Calculated properties

Methoxo(methyl)bis(methylcyclopentadienyl)hafnium adsorbed on a full inhibitor layer of butylphosphonic acid (bound by BuPO3H2 + OH* → PC4H10O3* + H2O; 3.4 per nm²) on amorphous SiO2 with 4.1×10¹⁴ OH/cm² (1.45 nm² cell, gas at 10 Pa) was studied in transition-state theory on HSE06-D3(BJ)//r2SCAN+rVV10 (remark: not checked against measurements; one patch of a glass that a learned potential made; the slab has a lower form; with estimated vibrations), where its log10(equilibrium coverage) of the molecularly adsorbed species at 250 °C, as a fraction of sites and with reactions neglected equals -6.8.